| formula | space group | system | functional | remark | result |
|---|---|---|---|---|---|
| CoNiSi$_{2}$ | Pmn2$_{1}$ | substitutional Sb impurity at the Si site (site 2 of 2), ε$_{biaxial}$ = -1.5%, strain plane (100) in the ordered-cell basis, Sb doping level 12.5% | GGA-PBEsol | - | electronic density of states near the Fermi level (within about 0.4 eV) 0.324 states/eV per atom |
| Li$_{2}$Fe$_{2}$CS | P4mm | - | r2SCAN+rVV10 | doubtful | electronic density of states near the Fermi level (within about 0.4 eV) 0.421 states/eV per atom |
| Ni$_{3}$CuAl$_{4}$ | R$\bar{3}$m | - | GGA-PBEsol | - | electronic density of states near the Fermi level (within about 0.4 eV) 0.330 states/eV per atom |
| CuAuSn | I4/mmm | neutral Au-on-Cu antisite, 30-atom cell | r²SCAN | - | electronic density of states near the Fermi level (within about 0.4 eV) 0.274 states/eV per atom |
| hcp Cd | P6$_{3}$/mmc | - | GGA-PBE | - | electronic density of states near the Fermi level (within about 0.4 eV) 0.237 states/eV per atom |
| ZrCo$_{2}$ | Fd$\bar{3}$m | substitutional Nb impurity at the Zr site, on 1 of 8 sublattice sites | GGA-PBE | - | electronic density of states near the Fermi level (within about 0.4 eV) 1.220 states/eV per atom |
| PtCoO$_{2}$ delafossite | - | substitutional Cu impurity at the Co site, 25% Cu-doped | GGA-PBE | - | electronic density of states near the Fermi level (within about 0.4 eV) 0.399 states/eV per atom; spin polarization ratio near the Fermi energy -16.52 %; largest local spin magnetic moment μ$_{spin}$ 0.644 μ_B |
| ScVSi$_{2}$S$_{2}$ | P4mm | substitutional Ti impurity at the vanadium site, on 1 of 4 sublattice sites | PW91 | - | electronic density of states near the Fermi level (within about 0.4 eV) 0.415 states/eV per atom |
| TiIrO$_{4}$ | Cmmm | substitutional Cl impurity at the O site (next to 1 Ir and 2 Ti), on 1 of 16 sublattice sites | vdW-DF | - | electronic density of states near the Fermi level (within about 0.4 eV) 0.349 states/eV per atom |
| Ag5CuSn2 | P21/m | - | GGA-PBEsol | doubtful | electronic density of states near the Fermi level (within about 0.4 eV) 0.241 states/eV per atom |
| FePtNi$_{6}$ | P4/mmm | neutral Ni antisite on the Pt site, supercell of 32 atoms | GGA-PBE | - | electronic density of states near the Fermi level (within about 0.4 eV) 1.230 states/eV per atom; spin polarization ratio near the Fermi energy -57.18 %; net magnetic moment of the simulation cell (spin only) 28.26 μ_B; largest local spin magnetic moment μ$_{spin}$ 2.909 μ_B |
| HfZr2N3 | I4/mmm | - | LDA | - | electronic density of states near the Fermi level (within about 0.4 eV) 0.325 states/eV per atom |
| ordered Hf$_{0.75}$Zr$_{0.25}$N | Imm2 | substitutional Bi impurity at the Hf site (site 2 of 2), 16.7% Bi-doped | GGA-PBEsol | - | electronic density of states near the Fermi level (within about 0.4 eV) 0.272 states/eV per atom |
| NbWS$_{2}$Se$_{2}$ | P3m1 | - | SCAN | - | electronic density of states near the Fermi level (within about 0.4 eV) 0.372 states/eV per atom |
| VCl$_{3}$ | - | substitutional Mg impurity at the vanadium site in a sheet, 12.5% Mg-doped | GGA-PBEsol | doubtful | electronic density of states near the Fermi level (within about 0.4 eV) 0.713 states/eV per atom; spin polarization ratio near the Fermi energy 100 % |
| CuZn | R-3m | - | r²SCAN | - | electronic density of states near the Fermi level (within about 0.4 eV) 0.264 states/eV per atom |